monoclinic HfO₂ (P2₁/c, No. 14), defect pair of a substitutional Mg impurity at the Hf site and an O-site vacancy, 3-fold Hf-coordinated O site, mean distance 2.08 Å, total magnetic moment 0 μB for q = +2 and 1 μB for q = +1 by DD-r2SCAN (remark: one charge is never the lowest (negative U); such values missed their lab check) -> photon energy of vertical emission on electron capture at charge +2, if radiative 0.91 eV
O₄SiZr (I4₁/amd, No. 141), defect pair of a substitutional La impurity at the Zr site and a substitutional N impurity at the O site, q = +1, S = 1/2, approximately C1 symmetry by HSE (remark: a lower, rearranged state exists) -> total net spin on lanthanum atoms 0.02 electrons, total net spin on nitrogen atoms 0.67 electrons, total net spin on oxygen atoms 0.30 electrons, total net spin on silicon atoms 0.01 electrons, total net spin on zirconium atoms 0.01 electrons
otherwise H-covered Si(001) with a (2×1) reconstruction, reaction GeH3SiH3(g) → GeH3* + SiH3* (dissociative adsorption) at neighbouring atoms of two dimers in one row (bare Si and bare Si), surface supercell of 2.36 nm² by transition-state theory on r2SCAN+rVV10 (remark: this method missed its lab check on barriers) -> lg(k/s⁻¹), adsorbed state → TS, at 800 °C 11.2, lg(k/s⁻¹), adsorbed state → TS, at 1000 °C 11.3
GaP (space group F-43m) doped with 3.9×10²⁰ cm⁻³ Si occupying 1.56% of the Ga sublattice, periodically repeated neutral impurity with -43m point symmetry, at the pure host's r2SCAN lattice constants by r²SCAN (remark: not checked against measurements) -> mean radius R1 of the first coordination shell of Si 2.287 Å, Si off-centering distance 0.00 Å, mean nearest-neighbour distance at the substitution site in the pristine host 2.361 Å
CuLaP₂S₆ monolayer isostructural with monolayer CuInP₂S₆, uniform polarization reversal at fixed lattice, starting with the dipole pointing down, s is the path length over all atoms by r2SCAN+rVV10 (remark: not checked against measurements) -> electric potential of the vacuum above relative to the vacuum below at s = 0.28 Å 0.00 V, electric potential of the vacuum above relative to the vacuum below at s = 0.56 Å 0.00 V, electric potential of the vacuum above relative to the vacuum below at s = 0.84 Å -0.02 V, electric potential of the vacuum above relative to the vacuum below at s = 1.14 Å -0.06 V, electric potential of the vacuum above relative to the vacuum below at s = 1.43 Å -0.05 V, electric potential of the vacuum above relative to the vacuum below at s = 1.7 Å 0.00 V
cubic GaP, substitutional Er impurity at the Ga site by r²SCAN -> distance between Er and its nearest neighbor P in the 0 charge state 2.58 Å, off-center distance of the Er dopant, charge state 0 0.22 Å
ordered In₀.₂₅Al₀.₇₅As (P4̄3m, No. 215), substitutional Ta impurity at the In site, ordered alloy, chemical potentials referenced to the elemental phases by rev-vdW-DF2 with HSE06 band edges (remark: not checked against measurements) -> formation energy ΔEf with the Fermi level at the center of the bandgap 2.41 eV, ground-state defect charge for EF − EV = Eg/2 1 e
amorphous In-Ga-Zn oxide (In:Ga:Zn = 1:3:2), O atom (bonded to 1 In and 2 Ga; 3.19 Å from the defect) at an O vacancy (charge +2; the missing O was bonded to 1 In and 2 Ga; nearest metals In at 2.2 Å, Ga at 2.4 Å, Ga at 2.8 Å, Ga at 2.9 Å and Zn at 3.0 Å) by HSE06 on r2SCAN geometries (remark: such values missed their lab check; a learned potential made the glass) -> C_Q (e²qQ/h) of ¹⁷O 4.18 MHz